{"compound": "trigonal MgBeZn₂Te₄", "space_group": "P3m1", "method": "r2SCAN0", "V/N [Å3/atom]": 28.0}
{"compound": "monoclinic ordered Hf₀.₅Zr₀.₅I₂Cl", "space_group": "C2", "system": "+1% biaxial strain in the (001) plane", "method": "rev-vdW-DF2", "V/N [Å3/atom]": 35.1}
{"compound": "orthorhombic Mn₂Fe₃Pt₂Ni", "space_group": "Pmm2", "method": "PBEsol", "remark": "not the ground state; doubtful: it relaxed to a cell whose proportions differ from the given one's by over 8%", "V/N [Å3/atom]": 12.5}
{"compound": "tetragonal NaLi₂CrO₄", "space_group": "I4̄2m", "system": "at 5 GPa", "method": "MACE-MPA-0 (machine-learned potential)", "V/N [Å3/atom]": 10.9}
{"compound": "trigonal ordered CdS₀.₂₅Te₀.₇₅", "space_group": "P3m1", "method": "PBEsol", "V/N [Å3/atom]": 31.9}
{"compound": "Cu5AuSn2", "space_group": "Amm2", "system": "-2.25% biaxial strain in the (001) plane", "method": "r²SCAN", "V/N [Å3/atom]": 14.9}
{"compound": "monoclinic AsOFCl₂", "space_group": "P2₁/c", "system": "at 2 GPa", "method": "rev-vdW-DF2", "V/N [Å3/atom]": 19.9}
{"compound": "HgZn3SSe3", "space_group": "Cm", "method": "Stillinger-Weber (force field)", "V/N [Å3/atom]": 23.3}